Neutral F in an interstitial position in Cd₃MgSeTe₃ in P3m1 (32 atoms per supercell, pure elements as reference) was studied in optPBE-vdW (remark: doubtful: it includes the strain energy of another functional's geometry), where its defect formation enthalpy ΔHf equals -2.96 eV. A neutral Y vacancy (next to 3 Mg, 12 Rh and 1 Y) in MgRh₈Y₃ in Cm (36 atoms per supercell, pure elements as reference) was studied in HSE06 hybrid DFT (remark: doubtful: it includes the strain energy of another functional's geometry), where its defect formation enthalpy ΔHf equals 3.80 eV. Within r²SCAN+rVV10, a neutral Ge vacancy (site 2 of 2) in Ge₂Sc₂Te₅ in R3m (36 atoms per supercell, pure elements as reference) is found to have a defect formation enthalpy ΔHf of 0.37 eV. Within DFT (PBEsol), a neutral Ga vacancy (next to 4 P) in Ga2Al2NP3 in P1 (32-atom cell, from the pure elements) is found to have a defect formation enthalpy ΔHf of 3.62 eV. A neutral La-on-Cu antisite in Cu₂LaPt₃ in P6/mmm (36 atoms per supercell, pure elements as reference) was studied in SevenNet-l3i5 (machine-learned potential), where its defect formation enthalpy ΔHf equals 1.02 eV. A neutral La vacancy in BLaMn₂Si₂ in P4/mmm (24 atoms per supercell, pure elements as reference) was studied in SevenNet-0 (machine-learned potential), where its defect formation enthalpy ΔHf equals 3.83 eV. A neutral Pt vacancy in AgPt₂Sc in I4/mmm (32 atoms per supercell, pure elements as reference) was studied in PET-MAD-S 1.6 (machine-learned potential), where its defect formation enthalpy ΔHf equals 2.00 eV. A neutral P vacancy (site 3 of 7) in In7AlP7As in Pm (32-atom cell, from the pure elements) was studied in r2SCAN meta-GGA, where its defect formation enthalpy ΔHf equals 2.88 eV. A neutral Se-on-Ag antisite in AgGa₂LiSe₄ in I4̄ (32 atoms per supercell, pure elements as reference) was studied in PET-OMat-S (machine-learned potential), where its defect formation enthalpy ΔHf equals 1.81 eV. A neutral Li vacancy in Ca₂LiO₆Ru in P2₁/c (40 atoms per supercell, pure elements as reference) was studied in DFT (PBEsol), where its defect formation enthalpy ΔHf equals 4.36 eV. Within HSE06 hybrid DFT, a neutral Ag-on-In antisite in Ag₂InZr in P4mm (32 atoms per supercell, pure elements as reference) (remark: doubtful: it includes the strain energy of another functional's geometry) is found to have a defect formation enthalpy ΔHf of 0.55 eV. Within SevenNet-0 (machine-learned potential), a neutral Ag vacancy in Ag₃S₃SeV in R3m (32 atoms per supercell, pure elements as reference) is found to have a defect formation enthalpy ΔHf of 0.31 eV. Within SevenNet-0 (machine-learned potential), neutral C in an interstitial position in Ga₈PtY₂ in P4/mmm (44 atoms per supercell, pure elements as reference) is found to have a defect formation enthalpy ΔHf of 1.54 eV. Within DFT (PBEsol), a neutral La vacancy in LaZn3N3 in P63/mmc (42-atom cell, from the pure elements) (remark: doubtful) is found to have a defect formation enthalpy ΔHf of 6.46 eV. A neutral O vacancy in fluorite AmO₂ (24-site supercell, μ_Am at the Am-rich limit) was studied in r2SCAN meta-GGA (remark: doubtful: it includes the strain energy of another functional's geometry), where its defect formation enthalpy ΔHf equals -2.32 eV. A neutral As interstitial in AsBaO₆V in P312 (27 atoms per supercell, pure elements as reference) was studied in DFT (PBEsol), where its defect formation enthalpy ΔHf equals 2.14 eV. Within r2SCAN meta-GGA, a neutral Zn vacancy (site 6 of 8) in SSe₄Te₃Zn₈ in Pm (32 atoms per supercell, pure elements as reference) (remark: doubtful) is found to have a defect formation enthalpy ΔHf of 3.14 eV. Within r²SCAN+D3(BJ)+SOC, a neutral Mo-on-V antisite (8-fold site) in V6Mo5Ir in Immm (24-atom cell, from the pure elements) (remark: doubtful: it includes the strain energy of another functional's geometry) is found to have a defect formation enthalpy ΔHf of 0.35 eV. Within GAM, a neutral As interstitial in As₄Ga₈PSb₃ in R3m (48 atoms per supercell, pure elements as reference) (remark: doubtful: it includes the strain energy of another functional's geometry) is found to have a defect formation enthalpy ΔHf of 3.59 eV. Within AM05, a neutral Se vacancy (next to 2 Be) in MgBeSe2 in Cm (48-atom cell, from the pure elements) (remark: doubtful: it includes the strain energy of another functional's geometry) is found to have a defect formation enthalpy ΔHf of 3.91 eV. A neutral Se vacancy (site 3 of 4) in Mg₂PbSe₄Sn in Pmm2 (32 atoms per supercell, pure elements as reference) was studied in rVV10 (remark: doubtful: it includes the strain energy of another functional's geometry), where its defect formation enthalpy ΔHf equals 2.20 eV. Within r2SCAN meta-GGA, a neutral O vacancy (6-fold site) in CuLaO₃ in Imma (40 atoms per supercell, pure elements as reference) is found to have a defect formation enthalpy ΔHf of 1.48 eV. Within r2SCAN meta-GGA, a neutral Ga-on-Ge antisite (site 2 of 3) in Cu₃GaGe₄La₂ in P4̄m2 (30 atoms per supercell, pure elements as reference) is found to have a defect formation enthalpy ΔHf of -0.14 eV. Within DFT (PBEsol), a neutral Ge-on-Si antisite (site 2 of 4) in Ge₃Si₂Sn in Pm (24 atoms per supercell, pure elements as reference) is found to have a defect formation enthalpy ΔHf of -0.03 eV. Within r2SCAN meta-GGA, a neutral N vacancy in hexagonal NNi₃ (24-site supercell, μ_N at the N-rich limit) is found to have a defect formation enthalpy ΔHf of 0.78 eV. A neutral Al vacancy (6-fold site) in SrLa2Ag2Al7 in C2/m (36-atom cell, from the pure elements) was studied in OFR2 (remark: doubtful: it includes the strain energy of another functional's geometry), where its defect formation enthalpy ΔHf equals 2.04 eV. Within DFT (PBEsol), a neutral vanadium vacancy (next to 4 Mo, 4 Rh and 6 V) in Mo₂RhV₃ in P4/mmm (24 atoms per supercell, pure elements as reference) is found to have a defect formation enthalpy ΔHf of 2.38 eV. A neutral P vacancy (site 4 of 4) in Al₃Ga₅N₄P₄ in Pm (32 atoms per supercell, pure elements as reference) was studied in HSE06 hybrid DFT (remark: doubtful: it includes the strain energy of another functional's geometry), where its defect formation enthalpy ΔHf equals 1.91 eV. A neutral Cl vacancy (site 3 of 3) in Y4AlCl5 in P-1 (30-atom cell, from the pure elements) was studied in r2SCAN meta-GGA, where its defect formation enthalpy ΔHf equals 4.66 eV. Within r2SCAN meta-GGA, a neutral Sn vacancy (site 6 of 6) in Ge₉SiSn₆ in Cm (32 atoms per supercell, pure elements as reference) (remark: doubtful: a label or description may not fit the structure that was computed) is found to have a defect formation enthalpy ΔHf of 1.51 eV. A neutral Zn-on-Sn antisite in ScZnSn in Pnma (24-atom cell, from the pure elements) was studied in DFT-LDA (remark: doubtful: it includes the strain energy of another functional's geometry), where its defect formation enthalpy ΔHf equals 0.42 eV. A neutral Nb-on-Ta antisite (next to 8 Ta) in NbTa₈ in I4/mmm (27-site supercell, μ_Nb at the Nb-rich limit) was studied in r2SCAN meta-GGA, where its defect formation enthalpy ΔHf equals -0.03 eV.